Calculated properties

[rigid-ion Morse (force field)] cubic Ba₂O₆SnTi (space group No. 225), +2% strain along [001], no Poisson relaxation: E_strained − E_unstrained = 3.732 meV/atom, uniaxial tensile stress (negative in compression) = 4.303 GPa
[PBE] monoclinic HfO₄Zr (space group No. 13): ρ = 6.391 g/cc, average nearest-neighbor distance ⟨dNN⟩ = 2.076 Å, length of lattice vector a = 5.692 Å, unit-cell parameter b = 5.693 Å, unit cell dimension c = 6.060 Å, lattice angle β of the conventional cell = 118.0 °
[PBEsol] AlGa (space group P4/mmm), at 6 GPa: average electron speed at the Fermi level = 14.97 10⁵ m/s
[PBEsol] trigonal AlN₃Y₂ (space group No. 164), at 10 GPa: C33 = 426.6 GPa, C44 = 136.9 GPa
[EAM (force field)] tetragonal FeNiPt₂ (space group No. 123), +1% isotropic strain within the (110) plane: E_strained − E_unstrained = 2.095 meV/atom, average of the two in-plane principal stresses (tension taken as positive) = 2.657 GPa
[r2SCAN] cubic AlO₄Pt₂ (space group No. 227) (remark: doubtful): density of states within about 0.4 eV of the Fermi energy = 0.984 states/eV per atom
[HSE06@PBE] cubic rubidium bromide (RbBr) (space group No. 221): computed lowest direct band-gap energy E_dir = 5.816 eV; vs experimental value: RbBr (rocksalt, Fm-3m): band gap = 7.4 eV
[r2SCAN+D3(BJ)] cubic AsAuLi₂ (space group No. 225) (remark: without LO-TO splitting): maximum zone-center phonon frequency (no LO-TO splitting) = 362 cm^-1